{"compound": "3-hexyne adsorbed on dried amorphous SiO2, with strained, exposed Si and 1.4 free OH per nm²", "system": "coverage 0.69 per nm², reacted: 1 of its C on 1 Si, 1 of its C on 1 O, inserted into a surface bond, and in the surface 1 Si-O bond opened", "method": "ωB97M-V//r2SCAN+rVV10", "remark": "the same calculation in r2SCAN+rVV10 missed its lab check; one small patch, and a learned potential made the glass; the surface is metastable, as it has a lower form; other products may be lower", "reactive chemisorption energy, gas-phase reference (negative = exothermic) [eV]": -1.98}